First-principles data

r²SCAN run on β-Ga2O3, defect pair of an O vacancy and O-site C, 4-fold Ga-coordinated O site (mean distance 2.01 Å) and 3-fold Ga-coordinated O site (mean distance 1.87 Å), total magnetic moment 1 μB for q = +3 and 0 μB for q = +2 (remark: one charge is never the lowest (negative U); the pair isn't bound at some charges; such energies were too low in their lab check) finished: Eem^vert (e⁻ capture, initial q = +3) = 1.47 eV